First-principles data

Task: estimate the DFT (r2SCAN) result for LaScCu4 in P6/mmm.
Answer: density of states within about 0.2 eV of the Fermi level 0.688 states/eV per atom